Simulation summary

Calculations on the reaction [C2H4S2]H* + Ru(EtCp)2 → [C2H4S2]Ru(EtCp)* + EtCpH (Ru(EtCp)2 = bis(ethylcyclopentadienyl)ruthenium) at a full inhibitor layer of 1,2-ethanedithiol (bound by ethanedithiol → C2H5S2* + ½ H2; 6.1 per nm²) on clean Cu(111) (surface cell area 1.48 nm², p = 10 Pa) with transition-state theory on r2SCAN+rVV10 (remark: not checked against measurements; with estimated vibrations) yield a lg(k<sub>des</sub>/s⁻¹) for gaseous product desorption, T = 250 °C of 2.6 and a base-10 logarithm of the reactive sticking coefficient, 250 °C of -13.3. With transition-state theory on r2SCAN+rVV10, we obtain for the reaction O-H* + HfCp(OMe)3 → O-Hf(C5H5)(OMe)2* + MeOH (HfCp(OMe)3 = (cyclopentadienyl)trimethoxohafnium) at a full inhibitor layer of butanethiol (bound by BuSH + OH* → C4H9S* + H2O; 3.3 per nm²), less one molecule per cell, on amorphous HfO2 with 6.7 OH per nm² (1.19 nm² cell, gas at 10 Pa) (remark: not checked against measurements; one patch of a glass that a learned potential made; with estimated vibrations) a lg(k<sub>des</sub>/s⁻¹) for gaseous product desorption, T = 250 °C of 12.3 and a base-10 logarithm of the reactive sticking coefficient, 250 °C of -1.1. Calculations on the reaction Mo(CO)6 → Mo(CO)5* + CO on H/Si(110) (1 H on each first-layer Si) (surface cell area 1.25 nm², p = 10 Pa) with transition-state theory on optB88-vdW//r2SCAN+rVV10 (remark: not checked against measurements) yield a lg(k<sub>des</sub>/s⁻¹) for gaseous product desorption, T = 250 °C of 12.7. With transition-state theory on optB88-vdW//r2SCAN+rVV10, we obtain for the reaction Si-H* + Hf(MeCp)2Me(OMe) → Si-OMe* + HfH(MeCp)2Me (Hf(MeCp)2Me(OMe) = methoxo(methyl)bis(methylcyclopentadienyl)hafnium) on (101) surface of α-cristobalite SiO<sub>2</sub> with 4.9 Si–H bonds per nm² (surface cell area 1.63 nm², p = 10 Pa) (remark: not checked against measurements) a lg(k<sub>des</sub>/s⁻¹) for gaseous product desorption, T = 250 °C of 12.4. With transition-state theory on r2SCAN+rVV10, we obtain for the reaction O-H* + ZnEt2 → O-ZnEt* + C2H6 (ZnEt2 = diethylzinc) at a full inhibitor layer of (dimethylamino)trimethylsilane (bound by SiMe3(NMe2) + H* → SiC3H9* + C2H7N; 2.7 per nm²), less one molecule per cell, on amorphous Al2O3 with 7.2 OH per nm² (1.11 nm² cell, gas at 10 Pa) (remark: not checked against measurements; one patch of a glass that a learned potential made; the slab has a lower form; with estimated vibrations) a lg(k<sub>des</sub>/s⁻¹) for gaseous product desorption, T = 250 °C of 12.0 and a base-10 logarithm of the reactive sticking coefficient, 250 °C of 0.0. With transition-state theory on ωB97M-V//r2SCAN+rVV10, we obtain for the reaction Mo(CO)2(NO)* + H2 → Mo(CO)(NO)(H2)* + CO on β-Si3N4(0001) with 6.0 OH and 6.0 NH per nm², carrying the product of O-H* + Mo(MeCp)(CO)2(NO) → O-Mo(CO)2(NO)* + MeCpH (1.50 nm² cell, gas at 10 Pa) (remark: not checked against measurements; the precursor's own reaction is doubtful; the slab has a lower form) a lg(k<sub>des</sub>/s⁻¹) for gaseous product desorption, T = 250 °C of 13.0. Calculations on the reaction C5H7O2* + H2 → Hacac + H* at a full inhibitor layer of acetylacetone (enol) (bound by Hacac + OH* → C5H7O2* + H2O; 2.5 per nm²) on disordered RuO2 layer on Ru(0001), with 3.8 OH per nm² (a model of ruthenium's native oxide) (1.57 nm² cell, gas at 10 Pa) with transition-state theory on r2SCAN+rVV10 (remark: this method missed its lab check on layers' densities and losses; may be too slow, as its settled product isn't used; one patch of a glass that a learned potential made) yield a lg(k<sub>des</sub>/s⁻¹) for gaseous product desorption, T = 250 °C of 2.4 and a base-10 logarithm of the reactive sticking coefficient, 250 °C of -16.4. With transition-state theory on r2SCAN+rVV10, we obtain for the reaction Mo(cht)(CO)2* + H2 → Mo(cht)(CO)2(H2) (which leaves the surface) on non-crystalline Ta<sub>2</sub>O<sub>5</sub> (OH coverage 4.7 nm⁻²) carrying the Mo(cht)(CO)<sub>2</sub>* fragment of Mo(cht)(CO)<sub>3</sub> → Mo(cht)(CO)<sub>2</sub>* + CO (surface cell area 1.27 nm², p = 10 Pa) (remark: not checked against measurements; one patch of a glass that a learned potential made; the slab has a lower form) a lg(k<sub>des</sub>/s⁻¹) for gaseous product desorption, T = 250 °C of 8.4 and a base-10 logarithm of the reactive sticking coefficient, 250 °C of -10.6. Calculations on the reaction C4H9S* + H2 → BuSH + H* at a full inhibitor layer of butanethiol (bound by BuSH + OH* → C4H9S* + H2O; 4.1 per nm²) on amorphous MoO<sub>3</sub> with 4.1 × 10¹⁴ OH/cm² (model of Mo native oxide) (surface cell area 1.46 nm², p = 10 Pa) with transition-state theory on HSE06-D3(BJ)//r2SCAN+rVV10 (remark: r2SCAN+rVV10 missed its lab check on layers' densities and losses; one patch of a glass that a learned potential made) yield a lg(k<sub>des</sub>/s⁻¹) for gaseous product desorption, T = 250 °C of 12.7. Calculations on the reaction [C6H17N2Si]* + Ru(PhEt)(Et-chd) → [C6H17N2Si]Ru(PhEt)* + Et-chd (Ru(PhEt)(Et-chd) = (1-ethyl-1,4-cyclohexadiene)(ethylbenzene)ruthenium) at a full inhibitor layer of bis(dimethylamino)dimethylsilane (bound by SiMe2(NMe2)2 → SiC6H17N2* + ½ H2; 1.9 per nm²) on clean Ru(0001) (surface cell area 1.57 nm², p = 10 Pa) with transition-state theory on optB88-vdW//r2SCAN+rVV10 (remark: not checked against measurements; the separated products may be too high; with estimated vibrations) yield a lg(k<sub>des</sub>/s⁻¹) for gaseous product desorption, T = 250 °C of 7.4. With transition-state theory on optB88-vdW//r2SCAN+rVV10, we obtain for the reaction [C4H10O3P]H* + Hf(OtBu)4 → [C4H10O3P]Hf(OtBu)3* + tBuOH (Hf(OtBu)4 = tetrakis(tert-butoxo)hafnium) at a full inhibitor layer of butylphosphonic acid (bound by BuPO3H2 → PC4H10O3* + ½ H2; 5.4 per nm²), less one molecule per cell, on clean W(110) (surface cell area 1.48 nm², p = 10 Pa) (remark: not checked against measurements; a product has no bond to the surface, and might desorb; the reference layer relaxed to a lower form; with estimated vibrations) a lg(k<sub>des</sub>/s⁻¹) for gaseous product desorption, T = 250 °C of 10.3. Calculations on the reaction [C5H13O2Si]* + Mo(CO)6 → [C5H13O2Si]Mo(CO)5* + CO at a full inhibitor layer of trimethoxy(propyl)silane (bound by Si(nPr)(OMe)3 → SiC5H13O2* + CH2O* + ½ H2; 2.0 per nm²) on clean Mo(110) (surface cell area 1.54 nm², p = 10 Pa) with transition-state theory on optB88-vdW//r2SCAN+rVV10 (remark: not checked against measurements; with estimated vibrations) yield a lg(k<sub>des</sub>/s⁻¹) for gaseous product desorption, T = 250 °C of 0.3. Calculations on the reaction [C4H10O3P]H* + Hf(NMe2)4 → [C4H10O3P]Hf(NMe2)3* + HNMe2 (Hf(NMe2)4 = tetrakis(dimethylamido)hafnium) at a full inhibitor layer of butylphosphonic acid (bound by BuPO3H2 + OH* → PC4H10O3* + H2O; 4.5 per nm²), less one molecule per cell, on hydroxylated monoclinic ZrO<sub>2</sub>(-111) with 4.5 bridging OH nm⁻² (surface cell area 1.33 nm², p = 10 Pa) with transition-state theory on optB88-vdW//r2SCAN+rVV10 (remark: not checked against measurements; a chelated product may be lower; the reference layer relaxed to a lower form; with estimated vibrations) yield a lg(k<sub>des</sub>/s⁻¹) for gaseous product desorption, T = 250 °C of 7.2. With transition-state theory on optB88-vdW//r2SCAN+rVV10, we obtain for the reaction C4H9S* → C4H8 + SH* at a full inhibitor layer of butanethiol (bound by BuSH → C4H9S* + ½ H2; 5.7 per nm²) on clean Ir(111) (1.59 nm² surface unit cell) (remark: r2SCAN+rVV10 missed its lab check on layers' densities and losses; with estimated vibrations) a lg(k<sub>des</sub>/s⁻¹) for gaseous product desorption, T = 250 °C of 11.7.